Computed values

Q: What does detailed balance with unit sticking on rev-vdW-DF2 give for Al(CH3CH(CH2)CH3)2F adsorbed on Al-terminated γ-TiAl(110) (remark: this method missed its lab check on binding energies)?
A: The log10 of the rate constant for desorption in s⁻¹ at 200 °C is 1.4, the log10 of the rate constant for desorption in s⁻¹ at 300 °C is 4.4 and the log10 of the rate constant for desorption in s⁻¹ at 400 °C is 6.5.

Task: estimate the detailed balance with unit sticking on rev-vdW-DF2 result for atomic I on the mixed Al/Ir-terminated IrAl(110) surface (remark: this method missed its lab check on binding energies).
Answer: log10 of the rate constant for desorption in s⁻¹ at 200 °C -16.8, log10 of the rate constant for desorption in s⁻¹ at 300 °C -11.4 and log10 of the rate constant for desorption in s⁻¹ at 400 °C -7.6

Task: estimate the detailed balance with unit sticking on optB88-vdW//rev-vdW-DF2 result for HF on (131)-oriented C54 TiSi$_{2}$ with a mixed Si/Ti terminating layer (crystal axes chosen so that a < b < c) (remark: the same calculation in rev-vdW-DF2 missed its lab check on binding energies).
Answer: log10 of the rate constant for desorption in s⁻¹ at 200 °C 6.2, log10 of the rate constant for desorption in s⁻¹ at 300 °C 7.8 and log10 of the rate constant for desorption in s⁻¹ at 400 °C 8.8

Task: estimate the detailed balance with unit sticking on RPBE//rev-vdW-DF2 result for CH$_{2}$NH adsorbate on the silicon-terminated (112) face of tetragonal-phase WSi$_{2}$ (remark: the same calculation in rev-vdW-DF2 missed its lab check on binding energies).
Answer: log10 of the rate constant for desorption in s⁻¹ at 200 °C 5.6, log10 of the rate constant for desorption in s⁻¹ at 300 °C 7.6 and log10 of the rate constant for desorption in s⁻¹ at 400 °C 9.1

Task: estimate the detailed balance with unit sticking on optB88-vdW//rev-vdW-DF2 result for atomic I adsorbed on Si-terminated MnP-type RhSi(011) (axes b < a < c) (remark: the same calculation in rev-vdW-DF2 missed its lab check on binding energies).
Answer: log10 of the rate constant for desorption in s⁻¹ at 200 °C -12.7, log10 of the rate constant for desorption in s⁻¹ at 300 °C -8.1 and log10 of the rate constant for desorption in s⁻¹ at 400 °C -4.8

Task: estimate the detailed balance with unit sticking on rev-vdW-DF2 result for C$_{2}$H$_{6}$* on Ir(211) (remark: this method missed its lab check on binding energies).
Answer: log10 of the rate constant for desorption in s⁻¹ at 200 °C 10.6, log10 of the rate constant for desorption in s⁻¹ at 300 °C 11.3 and log10 of the rate constant for desorption in s⁻¹ at 400 °C 11.7

Q: What does detailed balance with unit sticking on RPBE//rev-vdW-DF2 give for NO adsorbed on the Al/Ni-terminated NiAl(110) surface (remark: the same calculation in rev-vdW-DF2 missed its lab check on binding energies)?
A: The log10 of the rate constant for desorption in s⁻¹ at 200 °C is 5.9, the log10 of the rate constant for desorption in s⁻¹ at 300 °C is 7.8 and the log10 of the rate constant for desorption in s⁻¹ at 400 °C is 9.1.

Q: What does detailed balance with unit sticking on r2SCAN+rVV10//rev-vdW-DF2 give for HCl adsorbed on Ru/Si-terminated CsCl-type RuSi(110) (remark: the same calculation in rev-vdW-DF2 missed its lab check on binding energies)?
A: The log10 of the rate constant for desorption in s⁻¹ at 200 °C is 11.1, the log10 of the rate constant for desorption in s⁻¹ at 300 °C is 11.6 and the log10 of the rate constant for desorption in s⁻¹ at 400 °C is 11.9.

Task: estimate the detailed balance with unit sticking on rev-vdW-DF2 result for Ru(chd)(CO)3 adsorbed on Ru(10-11) (chd: 1,3-cyclohexadiene) (remark: this method missed its lab check on binding energies; some starts fell apart, so it may be short-lived).
Answer: log10 of the rate constant for desorption in s⁻¹ at 200 °C -28.7, log10 of the rate constant for desorption in s⁻¹ at 300 °C -20.2 and log10 of the rate constant for desorption in s⁻¹ at 400 °C -14.3

Q: What does detailed balance with unit sticking on rev-vdW-DF2 give for SiCl2 adsorbed on Si-terminated Mo3Si(110) (remark: this method missed its lab check on binding energies)?
A: The log10 of the rate constant for desorption in s⁻¹ at 200 °C is -7.2, the log10 of the rate constant for desorption in s⁻¹ at 300 °C is -3.0 and the log10 of the rate constant for desorption in s⁻¹ at 400 °C is -0.1.

Task: estimate the detailed balance with unit sticking on r2SCAN+rVV10//rev-vdW-DF2 result for Ni(acac)2 adsorbed on Si-terminated NiSi2(111) (acac: acetylacetonate) (remark: the same calculation in rev-vdW-DF2 missed its lab check on binding energies).
Answer: log10 of the rate constant for desorption in s⁻¹ at 200 °C -6.9, log10 of the rate constant for desorption in s⁻¹ at 300 °C -2.5 and log10 of the rate constant for desorption in s⁻¹ at 400 °C 0.6

Q: What does detailed balance with unit sticking on RPBE//rev-vdW-DF2 give for CH$_{3}$* on Mo(321) (remark: the same calculation in rev-vdW-DF2 missed its lab check on binding energies)?
A: The log10 of the rate constant for desorption in s⁻¹ at 200 °C is -7.9, the log10 of the rate constant for desorption in s⁻¹ at 300 °C is -3.8 and the log10 of the rate constant for desorption in s⁻¹ at 400 °C is -0.8.

Task: estimate the detailed balance with unit sticking on r2SCAN+rVV10//rev-vdW-DF2 result for surface-bound CH$_{3}$CCH on silicon-terminated Mo$_{5}$Si$_{3}$(110) (remark: the same calculation in rev-vdW-DF2 missed its lab check on binding energies).
Answer: log10 of the rate constant for desorption in s⁻¹ at 200 °C -11.8, log10 of the rate constant for desorption in s⁻¹ at 300 °C -6.6 and log10 of the rate constant for desorption in s⁻¹ at 400 °C -3.0

Q: What does detailed balance with unit sticking on optB88-vdW//rev-vdW-DF2 give for surface-bound Al(N(CH$_{3}$)$_{2}$)(CH$_{3}$)$_{2}$ on Al$_{3}$Ta (110), Al-terminated (remark: the same calculation in rev-vdW-DF2 missed its lab check on binding energies; some starts fell apart, so it may be short-lived)?
A: The log10 of the rate constant for desorption in s⁻¹ at 200 °C is -0.2, the log10 of the rate constant for desorption in s⁻¹ at 300 °C is 3.2 and the log10 of the rate constant for desorption in s⁻¹ at 400 °C is 5.6.

Task: estimate the detailed balance with unit sticking on r2SCAN+rVV10//rev-vdW-DF2 result for HMe-amd adsorbed on Si-terminated IrSi(011) (axes b < a < c) (HMe-amd: N,N'-dimethylacetamidine) (remark: the same calculation in rev-vdW-DF2 missed its lab check on binding energies).
Answer: log10 of the rate constant for desorption in s⁻¹ at 200 °C -8.0, log10 of the rate constant for desorption in s⁻¹ at 300 °C -3.5 and log10 of the rate constant for desorption in s⁻¹ at 400 °C -0.4

Task: estimate the detailed balance with unit sticking on rev-vdW-DF2 result for CH$_{2}$NH* on Pt(111) (remark: this method missed its lab check on binding energies).
Answer: log10 of the rate constant for desorption in s⁻¹ at 200 °C 2.3, log10 of the rate constant for desorption in s⁻¹ at 300 °C 5.1 and log10 of the rate constant for desorption in s⁻¹ at 400 °C 7.0

Task: estimate the detailed balance with unit sticking on rev-vdW-DF2 result for Si3H8 adsorbed on Ni/Si-terminated NiSi(111) (remark: this method missed its lab check on binding energies; some starts fell apart, so it may be short-lived).
Answer: log10 of the rate constant for desorption in s⁻¹ at 200 °C 10.6, log10 of the rate constant for desorption in s⁻¹ at 300 °C 11.6 and log10 of the rate constant for desorption in s⁻¹ at 400 °C 12.2

Q: What does detailed balance with unit sticking on r2SCAN+rVV10//rev-vdW-DF2 give for HF adsorbed on Si-terminated hexagonal MoSi2(10-11) (remark: the same calculation in rev-vdW-DF2 missed its lab check on binding energies)?
A: The log10 of the rate constant for desorption in s⁻¹ at 200 °C is 11.3, the log10 of the rate constant for desorption in s⁻¹ at 300 °C is 11.7 and the log10 of the rate constant for desorption in s⁻¹ at 400 °C is 11.9.

Q: What does detailed balance with unit sticking on rev-vdW-DF2 give for Ni(CH2CHCH2)Cp adsorbed on Ni-terminated δ-Ni2Si(100) (axes b < a < c) (remark: this method missed its lab check on binding energies)?
A: The log10 of the rate constant for desorption in s⁻¹ at 200 °C is -15.7, the log10 of the rate constant for desorption in s⁻¹ at 300 °C is -9.7 and the log10 of the rate constant for desorption in s⁻¹ at 400 °C is -5.5.

Q: What does detailed balance with unit sticking on RPBE//rev-vdW-DF2 give for N$_{2}$ adsorbed on the Co/Si-terminated CoSi$_{2}$(110) surface (remark: the same calculation in rev-vdW-DF2 missed its lab check on binding energies)?
A: The log10 of the rate constant for desorption in s⁻¹ at 200 °C is 12.8, the log10 of the rate constant for desorption in s⁻¹ at 300 °C is 13.2 and the log10 of the rate constant for desorption in s⁻¹ at 400 °C is 13.5.

Q: What does detailed balance with unit sticking on r2SCAN+rVV10//rev-vdW-DF2 give for atomic I adsorbed on Si-terminated ZrSi2(021) (axes c < a < b) (remark: the same calculation in rev-vdW-DF2 missed its lab check on binding energies)?
A: The log10 of the rate constant for desorption in s⁻¹ at 200 °C is -18.6, the log10 of the rate constant for desorption in s⁻¹ at 300 °C is -12.9 and the log10 of the rate constant for desorption in s⁻¹ at 400 °C is -8.9.

Q: What does detailed balance with unit sticking on optB88-vdW//rev-vdW-DF2 give for Al(CH3CH(CH3)O)(N(CH3)2)2 adsorbed on Al-terminated Al3Ti(110) (remark: the same calculation in rev-vdW-DF2 missed its lab check on binding energies)?
A: The log10 of the rate constant for desorption in s⁻¹ at 200 °C is -10.2, the log10 of the rate constant for desorption in s⁻¹ at 300 °C is -4.7 and the log10 of the rate constant for desorption in s⁻¹ at 400 °C is -0.8.

Task: estimate the detailed balance with unit sticking on rev-vdW-DF2 result for H$_{2}$O$_{2}$* on Cu(111) (remark: this method missed its lab check on binding energies).
Answer: log10 of the rate constant for desorption in s⁻¹ at 200 °C 11.4, log10 of the rate constant for desorption in s⁻¹ at 300 °C 12.0 and log10 of the rate constant for desorption in s⁻¹ at 400 °C 12.3

Q: What does detailed balance with unit sticking on rev-vdW-DF2 give for CO$_{2}$ adsorbed on the N/Ti-terminated TiN(100) surface (remark: this method missed its lab check on binding energies)?
A: The log10 of the rate constant for desorption in s⁻¹ at 200 °C is 7.8, the log10 of the rate constant for desorption in s⁻¹ at 300 °C is 9.4 and the log10 of the rate constant for desorption in s⁻¹ at 400 °C is 10.4.